| Compound | Symmetry | Theory | Remark | Energy of mixing from Ta6FeAl2 and Ta6FeGa2 in the P-62m structure [meV/atom] |
|---|---|---|---|---|
| hexagonal Ta6FeAlGa | P-6 | AM05 | doubtful: it includes the strain energy of another functional's geometry | 0.309 |